First-principles data

HSE06 run on tetragonal Co2AgS4 [I41/amd], lead substitutional on silver (PbAg), 1 in every 4 substituted finished: substitution energy = -0.93 eV
r²SCAN+rVV10 run on lizardite-1T (Mg3H4Si2O9), sheet, 1 ML (remark: doubtful) finished: E_vac − E_VBM = 4.67 eV
r²SCAN+D3(BJ) run on monoclinic Ca2AgCu2 [C2/c] finished: formation enthalpy = -0.13 eV atom⁻¹
PBEsol run on Ti5In4, (110) film, roughly 7 angstroms thick finished: density of states within about 0.2 eV of the Fermi energy = 1.341 states/eV per atom
optB88-vdW run on (1 1 0)-oriented orthorhombic SrRhZn surface [Pnma], slab thickness = 7.7 Å finished: density of states within about 0.2 eV of the Fermi energy = 0.524 states/eV per atom
HSE06 run on CaCr2B6 [Immm] finished: density of states within about 0.4 eV of the Fermi energy = 0.316 states/eV per atom
r²SCAN+SOC run on (0 0 1)-oriented tetragonal AuInTe2 surface [I-42m], slab thickness = 6.9 Å finished: CBM depth below vacuum = 4.06 eV
AM05 run on cubic Nb2F5 [Im-3m], neutral native niobium interstitial (Nb_i), 42-site supercell, μ_Nb at the Nb-rich limit (remark: doubtful: it includes the strain energy of another functional's geometry) finished: energy of formation = 2.38 eV
r²SCAN run on monoclinic CaLa2SnN [P2/m] finished: a-axis length = 4.950 Å, lattice parameter b = 5.091 Å, c lattice constant = 5.095 Å
HSE06 run on tetragonal TaAs [I41md], niobium substitutional on tantalum (NbTa), 1 in every 18 substituted finished: calculated energy of the lowest unoccupied state relative to the highest occupied state = 0.000 eV
PBEsol run on cubic ScCu4Al [F-43m], tin substitutional on aluminum (SnAl), 1 in every 4 substituted finished: density of states within about 0.4 eV of the Fermi energy = 0.278 states/eV per atom
PBEsol run on orthorhombic PtNi3B2 [Fmm2] finished: calculated band-gap energy = 0.00 eV
PBEsol run on tetragonal SrCo2Sb2 [I4/mmm] finished: atomic volume = 20.4 Å3/atom
PBEsol+DMFT run on orthorhombic CrB finished: largest screened d-shell local moment in the paramagnetic phase = 0.221 μ_B, largest instantaneous d-shell magnetic moment = 1.871 μ_B, m*/m_band = 1.250
MS1 run on Sn2Se3 [Pnma], (001) surface, 21.4 Å film (remark: doubtful: it includes the strain energy of another functional's geometry) finished: surface energy per unit area = 0.04 J m⁻²
PBEsol run on NiVO4 [C2/m], (001) surface, 12.0 Å film finished: surface energy per unit area = 0.48 J m⁻²
r²SCAN run on (0 1 0)-oriented monoclinic Pd4CuIn surface [C2/m], slab thickness = 7.6 Å finished: mean distance to the closest neighbouring atom = 2.658 Å, extent of the slab's atomic coordinates along the surface normal = 5.777 Å, smallest interatomic separation = 2.568 Å
r²SCAN run on rhombohedral Ca2IrRh3 [R-3m], neutral rhodium on the iridium site (RhIr), supercell size: 24 atoms finished: density of states within about 0.4 eV of the Fermi energy = 0.937 states/eV per atom
HSE06 run on orthorhombic MgB2C2 [Pnnm] finished: a-axis length = 4.608 Å, lattice parameter b = 7.220 Å, c lattice constant = 2.759 Å
PBEsol run on TiRhCu2 [I4/mmm], (100) surface, 3.6 Å film finished: work function Φ = 4.28 eV
rVV10 run on GeSbTe3 [R3m], sheet, 1 layer (remark: doubtful) finished: work function Φ = 5.11 eV
HSE06 run on CrGaSe3 [P21/m], sheet, 1 layer finished: CBM depth below vacuum = 4.49 eV
HSE06 run on LiCu2SbSe4 [I-42m], Sn substituting for Sb, 1 in 4 (remark: doubtful) finished: calculated width of the largest electronic gap close to EF = 0.893 eV
r²SCAN run on trigonal HfSiC2 [P3m1], neutral carbon vacancy (VC) (site 3 of 8), supercell size: 48 atoms finished: average outward displacement of the defect's nearest neighbors = 0.196 Å, largest host-atom relaxation distance = 0.281 Å
HSE06 run on BaZnTiSe4 [P4/nbm], (100) surface, 12.2 Å film finished: calculated band-gap energy = 2.63 eV
PBEsol run on orthorhombic MgZnGeO4 [Imma] finished: shear modulus (VRH average) = 83.98 GPa, Young's modulus (Voigt–Reuss–Hill average) = 217.8 GPa, highest phonon frequency at q = 0 for the cell used in the calculation = 734.5 cm⁻¹, excess enthalpy over a mechanical mixture of Fd-3m Mg2GeO4 and Fd-3m Zn2GeO4 = -5.133 meV/atom, VRH Poisson's ratio = 0.296, longitudinal sound speed in the polycrystalline material = 7.437 km/s
r²SCAN run on tetragonal Mg12In3Ga [P4/mmm] finished: a-axis length = 4.405 Å, c lattice constant = 17.89 Å
PBEsol run on RhNi3 [P63/mmc], (0001) surface, 8.2 Å film finished: work function Φ = 5.20 eV
r²SCAN+rVV10 run on LaMoO4 [I41/amd] finished: maximum local spin moment = 0.506 μ_B
MGGAC run on tetragonal Y8Ge5Te [I-4], neutral interstitial carbon (C_i), supercell size: 28 atoms finished: density of states within about 0.4 eV of the Fermi energy = 0.473 states/eV per atom
vdW-DF2 run on trigonal Ba3Ti2MnO9 [P-3m1] finished: maximum local spin moment = 2.544 μ_B
r²SCAN+rVV10 run on Fe3Ge [Pm-3m], Ir substituting for Fe, 1 in 24 finished: density of states within about 0.4 eV of the Fermi energy = 0.523 states/eV per atom, spin polarization P close to the Fermi level = -6.81 %, maximum local spin moment = 2.813 μ_B